DFT results

r²SCAN+D3(BJ)-ATM predicts that the hcp Al (10-11) surface in P6_3/mmc, hexagonal (15.3 Å thin film) has an E_vac − E_F of 4.24 eV. Measurements on Al (phase not stated) find a work function of 4.28 eV (electrode, literature value used for barrier calculation). LDA gives the Zn4MgSe4Te (010) surface in Imm2, orthorhombic (6.1 Å thin film) (remark: doubtful: it includes the strain energy of another functional's geometry) a surface energy per unit area of 0.58 J m-2. PBEsol gives lutetium substituting for platinum (Lu_Pt) in PtTe2 in P-3m1, trigonal (substitution level 1/9) a cell parameter a of 4.037 Å, a lattice parameter c of 5.378 Å, an average nearest-neighbor distance at the 6-coordinate dopant site of 2.882 Å and a change in cell volume per atom of 4.100 %. MS-PBEl gives BaAsF in Cmcm, orthorhombic a calculated energy gap of 0.00 eV.